First-principles data

At the DFT-PBE level, As2BePb (R3m, rhombohedral) (under uniaxial strain of -3.6% in the [11-20] direction) shows a density of states within about 0.2 eV of the Fermi level of 0.137 states/eV per atom, an energy relative to the unstrained cell of 8.334 meV/atom and a uniaxial stress, positive in tension of -2.955 GPa.

According to WC, CdSeSnTe (R3m, rhombohedral) has a density of states within about 0.2 eV of the Fermi level of 0.159 states/eV per atom and a mean Fermi velocity of 4.882 10⁵ m/s.

At the WC level, AlP3Sc2 (P-6m2, hexagonal) (at 10 gigapascals) shows a density of states within about 0.2 eV of the Fermi level of 0.196 states/eV per atom.

At the DFT (LDA) level, Br4CuIn (P3m1, trigonal) shows a density of states within about 0.2 eV of the Fermi level of 0.919 states/eV per atom, a spin polarisation near the Fermi level of -6.41 % and a largest spin moment on one atom of 0.077 μB.

According to DFT (LDA), ordered Co2Ge0.5Si0.5 (P-6m2, hexagonal) (at 6 gigapascals) has a density of states within about 0.2 eV of the Fermi level of 0.915 states/eV per atom.

According to rSCAN, Ti2V2Si3Ge (Pm) (+2.4% uniaxial strain along [100]) has a density of states within about 0.2 eV of the Fermi level of 0.643 states/eV per atom.

At the DFT-PBEsol level, AuCu2Ga (Fm-3m, cubic) shows a density of states within about 0.2 eV of the Fermi level of 0.272 states/eV per atom and a mean Fermi velocity of 11.82 10⁵ m/s.

At the r2SCAN+D3(BJ) level, Se4SnZr (C2/m, monoclinic) (under uniaxial strain of +2% in the [001] direction) shows a density of states within about 0.2 eV of the Fermi level of 0.172 states/eV per atom, an energy relative to the unstrained cell of 2.499 meV/atom and a uniaxial stress, positive in tension of 1.567 GPa.

At the DFT (LDA) level, Mo2N4NbZr (P2/m, monoclinic) (under biaxial strain of +1.5% in the (001) plane) shows a density of states within about 0.2 eV of the Fermi level of 0.342 states/eV per atom.

At the DFT (LDA) level, Co2FePt (Fm-3m, cubic) shows a density of states within about 0.2 eV of the Fermi level of 1.521 states/eV per atom, a mean Fermi velocity of 2.161 10⁵ m/s, a spin polarisation near the Fermi level of -67.93 % and a largest spin moment on one atom of 2.602 μB.

According to DFT-PBE, ordered CoAuIn1.5Al1.5 (Pm, monoclinic) (under biaxial strain of -1.2% in the (001) plane) (remark: doubtful) has a density of states within about 0.2 eV of the Fermi level of 0.352 states/eV per atom.

At the DFT-PBEsol level, Hg3Sb (Pmmm, orthorhombic) shows a density of states within about 0.2 eV of the Fermi level of 0.382 states/eV per atom and a mean Fermi velocity of 10.87 10⁵ m/s.